Q: What does hybrid DFT (HSE06) give for LaLiCu₂Ni₂ (P3̄m1) (+2% (101̄0) biaxial strain)?
A: The electronic density of states near the Fermi level (within about 0.2 eV) is 0.389 states/eV per atom.

Task: estimate the hybrid DFT (HSE06) result for In3AlN3Sb (Pm).
Answer: electronic density of states near the Fermi level (within about 0.2 eV) 0.120 states/eV per atom

Q: What does DFT (LDA) give for B2 IrAl (+3% [110] uniaxial strain) (remark: doubtful)?
A: The electronic density of states near the Fermi level (within about 0.2 eV) is 0.396 states/eV per atom.

Q: What does DFT (r2SCAN) give for FePt₂Ni (P4/mmm) (+1% [100] uniaxial strain)?
A: The electronic density of states near the Fermi level (within about 0.2 eV) is 0.598 states/eV per atom, the spin polarisation of the electronic states near the Fermi level is -53.73 % and the max. atomic spin moment ms is 3.420 μ_B.

Task: estimate the v2-sregTM result for TiIrO₃ (R3̄m).
Answer: electronic density of states near the Fermi level (within about 0.2 eV) 0.776 states/eV per atom, spin polarisation of the electronic states near the Fermi level 84.29 % and max. atomic spin moment ms 1.000 μ_B

Q: What does DFT-PBEsol give for La₄ScSbSe₂ (P2/m) (at the lattice parameters of La₄BiSbSe₂)?
A: The electronic density of states near the Fermi level (within about 0.2 eV) is 1.349 states/eV per atom.

Task: estimate the DFT (r2SCAN) result for Y₂Cu₂Ge (Cmmm).
Answer: electronic density of states near the Fermi level (within about 0.2 eV) 0.613 states/eV per atom

Task: estimate the hybrid DFT (HSE06) result for WNi2Ga (P4/mmm).
Answer: electronic density of states near the Fermi level (within about 0.2 eV) 0.570 states/eV per atom and average vF 6.143 10⁵ m/s

Task: estimate the TASK result for MoSn₂S₃Se₃ (R3).
Answer: electronic density of states near the Fermi level (within about 0.2 eV) 0.263 states/eV per atom

Task: estimate the AM05 result for Ti₅In (Cmmm) (-0.75% [010] uniaxial strain).
Answer: electronic density of states near the Fermi level (within about 0.2 eV) 1.380 states/eV per atom

Q: What does HISS give for Y₂Zn₂Cu (C2/m)?
A: The electronic density of states near the Fermi level (within about 0.2 eV) is 0.473 states/eV per atom.

Q: What does DFT (LDA) give for HfZr2N (Cmc21) (-1.5% biaxial strain in the (010) plane)?
A: The electronic density of states near the Fermi level (within about 0.2 eV) is 0.682 states/eV per atom.

Task: estimate the AM05 result for Ti₅TaSb₂ (P4̄m2) (+2% [001] uniaxial strain) (remark: doubtful: the average over energy may be far from the value at the Fermi level itself, and can even change the other way).
Answer: electronic density of states near the Fermi level (within about 0.2 eV) 1.565 states/eV per atom

Q: What does BEEF-vdW give for SnVS₃Se (Pm)?
A: The electronic density of states near the Fermi level (within about 0.2 eV) is 0.518 states/eV per atom, the spin polarisation of the electronic states near the Fermi level is 72.20 % and the max. atomic spin moment ms is 1.083 μ_B.

Task: estimate the LAK result for double perovskite Pb₂FeMoO₆ (remark: doubtful).
Answer: electronic density of states near the Fermi level (within about 0.2 eV) 0.198 states/eV per atom, spin polarisation of the electronic states near the Fermi level -100 % and max. atomic spin moment ms 4.004 μ_B

Task: estimate the SG4 result for Zn₇Al (Fm3̄m).
Answer: electronic density of states near the Fermi level (within about 0.2 eV) 0.277 states/eV per atom, G_VRH 31.56 GPa, Hill Young's modulus EH 84.50 GPa, C11 150.8 GPa, C12 55.54 GPa and C44 23.81 GPa

Task: estimate the DFT (r2SCAN) result for FeIrCuZn (F4̄3m) (remark: doubtful: the average over energy may be far from the value at the Fermi level itself, and can even change the other way).
Answer: electronic density of states near the Fermi level (within about 0.2 eV) 0.603 states/eV per atom

Q: What does PBEsol+SOC give for Fe₆Ga₂N (P4/mmm)?
A: The electronic density of states near the Fermi level (within about 0.2 eV) is 0.775 states/eV per atom, the max. atomic spin moment ms is 2.250 μ_B and the largest orbital moment magnitude on any atom is 0.057 μ_B.

Q: What does DFT-PBEsol give for cubic Laves phase CaNi₂?
A: The electronic density of states near the Fermi level (within about 0.2 eV) is 0.902 states/eV per atom, the G_VRH is 48.28 GPa, the Hill Young's modulus EH is 125.6 GPa, the C11 is 157.7 GPa, the C12 is 79.06 GPa and the C44 is 55.35 GPa.

Q: What does hybrid DFT (HSE06) give for Fe₆PtPdNi₂ (P4mm) (-1.5% (001) biaxial strain)?
A: The electronic density of states near the Fermi level (within about 0.2 eV) is 0.360 states/eV per atom, the spin polarisation of the electronic states near the Fermi level is -41.48 % and the max. atomic spin moment ms is 3.337 μ_B.

Task: estimate the SCAN result for Ag₃In₂Sn₂ (I4mm).
Answer: electronic density of states near the Fermi level (within about 0.2 eV) 0.291 states/eV per atom

Task: estimate the DFT (LDA) result for TlBiS (C2/m).
Answer: electronic density of states near the Fermi level (within about 0.2 eV) 0.382 states/eV per atom

Q: What does DFT-PBEsol give for VCo (Pm3̄m) (-1.5% [111] uniaxial strain)?
A: The electronic density of states near the Fermi level (within about 0.2 eV) is 1.075 states/eV per atom, the average vF is 2.616 10⁵ m/s, the spin polarisation of the electronic states near the Fermi level is 66.90 %, the max. atomic spin moment ms is 1.178 μ_B, the magnetocrystalline anisotropy energy (MAE, easy axis positive) is 0.000 meV/atom and the magnetocrystalline anisotropy energy per unit volume (positive values favor an easy axis) is 0.005 MJ/m³.

Task: estimate the vdW-DF-cx result for CrW₃C₂N₂ (P6̄m2).
Answer: electronic density of states near the Fermi level (within about 0.2 eV) 0.356 states/eV per atom